Simulation summary

In$_{3}$Sn$_{3}$GaBi (Pmm2, No. 25) was studied in DFT-PBEsol (remark: doubtful: the cell and its end members may not have kept one structure), where its alloy formation enthalpy from the P4/mmm parent compounds In$_{6}$GaBi and Sn$_{6}$GaBi equals -2.564 meV per atom.